First-principles data

Calculations on the (100) surface of Y3Ga5O12 (space group Ia-3d) (ending in half a plane of YGa over 2 O, from the bulk band edges) with DFT (r2SCAN) yield an ionisation energy of 6.82 eV.

Calculations on monoclinic Cu3V2O11 (100) (space group C2/m, No. 12) (O termination above 2 O and O, from the bulk band edges) with hybrid DFT (HSE06) yield an ionisation energy of 8.51 eV.

With hybrid DFT (HSE06), we obtain for triclinic AgRb2AsS4 (010) (space group P-1, No. 2) (Rb termination above S, from the bulk band edges) an ionisation energy of 4.60 eV.

With hybrid DFT (HSE06), we obtain for cubic Be2C (110) (space group Fm-3m, No. 225) (Be2C termination above Be2C, from the bulk band edges) an ionisation energy of 4.99 eV.

With hybrid DFT (HSE06), we obtain for the (110) surface of Ca5Te3O14 (space group Cmce) (ending in O over O and 2 O, from the bulk band edges) an ionisation energy of 8.89 eV.

With hybrid DFT (HSE06), we obtain for the (021) surface of PtGeSe (space group Pca21) (ending in Se over Pt, Se, half a plane of Ge, Pt and Se, from the bulk band edges) an ionisation energy of 5.48 eV.

With hybrid DFT (HSE06), we obtain for the (211) surface of La2Zr2O7 (space group Fd-3m) (ending in half a plane of LaZr over 2 O, from the bulk band edges) an ionisation energy of 6.39 eV.

Calculations on orthorhombic AlBiBa2S5 (100) (space group Pnma, No. 62) (S termination above Bi, from the bulk band edges) with hybrid DFT (HSE06) yield an ionisation energy of 6.52 eV.

With DFT (r2SCAN), we obtain for the (001) surface of Cd2GeAs4 (space group Pnma) (ending in 2 As over 2 Cd, from the bulk band edges) an ionisation energy of 4.66 eV.

With DFT (r2SCAN), we obtain for the (10-10) surface of 6H-ZnSe (space group P63mc) (ending in half a plane of ZnSe over ZnSe, from the bulk band edges) an ionisation energy of 6.02 eV. Experimentally, ZnSe (phase not stated) has an ionisation energy of 6.82 eV (photothreshold).

Calculations on rhombohedral Mn3Na2Cl8 (10-11) (space group R-3m, No. 166) (Na termination above 2 Cl, from the bulk band edges) with r²SCAN+U yield an ionisation energy of 6.59 eV.

Calculations on the (100) surface of CuGeO3 (space group P21/c) (ending in half a plane of O over half a plane of Ge, half a plane of O and O, from the bulk band edges) with hybrid DFT (HSE06) yield an ionisation energy of 7.96 eV.

With r²SCAN+rVV10, we obtain for monoclinic In2BaP2 (10-1) (space group P21/m, No. 11) (In termination above 2 P, from the bulk band edges) an ionisation energy of 3.70 eV.

With hybrid DFT (HSE06), we obtain for trigonal SnGa5La3O14 (10-10) (space group P321, No. 150) (Ga termination above O, from the bulk band edges) an ionisation energy of 8.76 eV.

With DFT (r2SCAN), we obtain for rhombohedral AuAg3S2 (10-11) (space group R32, No. 155) (Ag termination above S, from the bulk band edges) an ionisation energy of 5.76 eV.

Calculations on monoclinic NbCaF7 (010) (space group P21/m, No. 11) (F termination above F and CaNbF3, from the bulk band edges) with hybrid DFT (HSE06) yield an ionisation energy of 11.27 eV.